According to transition-state theory on r2SCAN+rVV10, a single Co adatom on Ta-substituted Al(111) (Ta in 1/4 of the top layer) (remark: not checked against measurements; the adatom is metastable, as it's lower once it enters or rearranges the surface; functionals disagree on its spin; the added element's arrangement is assumed) has a rate per path of hopping in the easiest direction (25 °C) of 4.1e+07 s⁻¹, a rate per path of hopping in the easiest direction (100 °C) of 3.5e+08 s⁻¹, a rate per path of hopping in the easiest direction (250 °C) of 3.9e+09 s⁻¹ and a rate per path of hopping in the easiest direction (400 °C) of 1.5e+10 s⁻¹.